At the r2SCAN on PBEsol geometries level, random substitution of silicon by vanadium in VSi2 in P6222, #180 (c = 12.2/100 per lattice site, or 18% relative to Si sites only) shows a density of states at the Fermi level of 0.53 states/(eV atom). At the r2SCAN+rVV10 level, layered hexagonal AlN alloyed with Zn and Hf (16.7% and 16.7% of the cation sublattice, respectively), flat layers imposed (unstressed, disorder represented by a single Al32Zn8Hf8N48 quasirandom cell) (remark: not checked against measurements) shows an energy relative to the wurtzite phase of 161.1 meV per formula unit. According to r2SCAN + T-matrix and Boltzmann transport, F_{O} in wurtzite BeO in P63mc, #186 (charge state +1, free-carrier scattering neglected, defect concentration 1 × 10²⁰ cm⁻³, directionally averaged) (remark: this method missed its lab check on dopants that give free carriers; the defect's scattering is probably a little low) has a lattice thermal conductivity at 200 K of 382 W/(m K), a lattice thermal conductivity at 400 K of 176 W/(m K) and a lattice thermal conductivity at 600 K of 113 W/(m K). At the B3LYP-D4/C-PCM with 12 explicit outer waters level, the [Cd(C3H2O4)(H2O)6] species in an aqueous medium (capped trigonal prismatic, singlet, ligand bound by 1 carboxyl O; ligand, in any protonation state: malonate) shows a mean bond length from Cd to the ligand's carboxyl O of 2.409 Å, a mean bond length from Cd to water of 2.422 Å, a number of hydrogen bonds donated to the outer waters of 8 and a number of hydrogen bonds accepted from the outer waters of 8.